We ran RPBE//rev-vdW-DF2 on the reaction H2O2* → OOH* + H* on Mo(110) precovered with 3.6 PF3 per nm² (1.12 nm² cell) (remark: only an estimate, as no saddle converged; a reactant or product has no intact minimum) and found that its energy of the transition state relative to the gas-phase reactant is -0.24 eV.

When the reaction Ir(MeCp)(cod)* → Ir(cod)* + (MeCp)* on Ir(111) precovered with 5.0 O per nm² (1.61 nm² cell, cod: 1,5-cyclooctadiene) is calculated with r2SCAN+rVV10//rev-vdW-DF2 (remark: the same calculation in rev-vdW-DF2 missed its lab check on clean surfaces' barriers; the barrier may be too high, as the path starts above the reactants' lowest state; any barrier to entering the layer is left out; the saddle is mainly another motion than the bond's breaking), the energy of the transition state relative to the gas-phase reactant is -0.86 eV.

We ran rev-vdW-DF2 on the reaction Cu(Me-amd)* → Cu(CH3NC(CH3)NCH2)* + H* on Al-terminated θ-CuAl2(001) precovered with 21.9 Cu per nm² (1.46 nm² cell, Me-amd: N,N'-dimethylacetamidinate) (remark: this method missed its lab check on clean surfaces' barriers; the layer has a lower arrangement that the search missed; the surface itself rearranges; counts from the reactant's rearranged layer; the top may be too high, as its layer is in a higher form than the reactant's; the layer is metastable) and found that its energy of the transition state relative to the gas-phase reactant is -3.11 eV.

We ran RPBE//rev-vdW-DF2 on the reaction CH3CH2I* → CH2CH2I* + H* on Ru(0001) precovered with 1.9 (MeCp) per nm² (1.59 nm² cell) (remark: any barrier to entering the layer is left out; the saddle is mainly another motion than the bond's breaking; further bonds break past the saddle; the top lies below the separated reactants or products) and found that its energy of the transition state relative to the gas-phase reactant is 0.02 eV.

We ran optB88-vdW//rev-vdW-DF2 on N2H4* dissociation to NH2NH* and H* on the Rh(211) surface with 1.7 preadsorbed EtCp ligands per nm² (surface cell area 1.78 nm²) (remark: the same calculation in rev-vdW-DF2 missed its lab check on clean surfaces' barriers; any barrier to entering the layer is left out) and found that its energy of the transition state relative to the gas-phase reactant is -0.74 eV.

When the decomposition of surface-bound Si3H8 to surface-bound SiH3SiH2SiH2 and H on Si-terminated CoSi2(111) bearing an EtCp precoverage of 3.4 per nm² (surface cell area 1.49 nm²) is calculated with RPBE//rev-vdW-DF2 (remark: the layer has a lower arrangement that the search missed; the barrier may be too high, as the path starts above the reactants' lowest state), the energy of the transition state relative to the gas-phase reactant is 2.78 eV.

When the TiSi2(111) surface reaction SiH3Cl* → SiH3* + Cl* (C54 structure, Si-terminated slab, 15.4 at./nm² of preadsorbed F) (surface cell area 1.36 nm²) is calculated with r2SCAN+rVV10//rev-vdW-DF2 (remark: the same calculation in rev-vdW-DF2 missed its lab check on clean surfaces' barriers; the layer has a lower arrangement that the search missed; the barrier may be too high, as the path starts above the reactants' lowest state; the surface itself rearranges; counts from the reactant's rearranged layer; the top may be too high, as its layer is in a higher form than the reactant's; may include a further rebuilding of the surface), the energy of the transition state relative to the gas-phase reactant is 1.80 eV.